r2SCAN run on Ni4P2U [P4_2/mnm, tetragonal] finished: site magnetic moment (max.) = 1.80 Bohr magnetons, volume magnetization μ0M = 0.00 T, absolute value of the spin polarization at EF = 0.00 %, energy change from FM to the most stable non-FM ordering = -30 meV per magnetic atom
r2SCAN run on Ni2Ru [C2/m, monoclinic] finished: site magnetic moment (max.) = 0.61 Bohr magnetons, volume magnetization μ0M = 0.43 T, absolute value of the spin polarization at EF = 31 %, energy change from FM to the most stable non-FM ordering = 10 meV per magnetic atom
r2SCAN run on Co15Fe2Y2 [R-3m, rhombohedral] finished: site magnetic moment (max.) = 2.92 Bohr magnetons, volume magnetization μ0M = 1.47 T, absolute value of the spin polarization at EF = 54 %, energy change from FM to the most stable non-FM ordering = 137 meV per magnetic atom
r2SCAN run on Mn3OF5 [Cmmm] finished: site magnetic moment (max.) = 4.23 Bohr magnetons, volume magnetization μ0M = 0.00 T, energy change from FM to the most stable non-FM ordering = -38 meV per magnetic atom
r2SCAN run on P3Sc5 [P6_3/mcm, hexagonal] (remark: the magnetic order is undecided) finished: site magnetic moment (max.) = 0.22 Bohr magnetons, volume magnetization μ0M = 0.00 T, absolute value of the spin polarization at EF = 0.00 %, energy change from FM to the most stable non-FM ordering = -3 meV per magnetic atom
r2SCAN run on Ca2O4V [I4/mmm, tetragonal] (remark: the magnetic order is undecided) finished: site magnetic moment (max.) = 0.76 Bohr magnetons, volume magnetization μ0M = 0.14 T, absolute value of the spin polarization at EF = 91 %, energy change from FM to the most stable non-FM ordering = 0.0 meV per magnetic atom
r2SCAN run on O9P3Ti [Cc, monoclinic] (remark: the magnetic order is undecided) finished: site magnetic moment (max.) = 0.73 Bohr magnetons, volume magnetization μ0M = 0.07 T, energy change from FM to the most stable non-FM ordering = 0.0 meV per magnetic atom
r2SCAN run on CuMnSb2 [P-3m1, trigonal] finished: site magnetic moment (max.) = 3.68 Bohr magnetons, volume magnetization μ0M = 0.00 T, absolute value of the spin polarization at EF = 0.00 %, energy change from FM to the most stable non-FM ordering = -49 meV per magnetic atom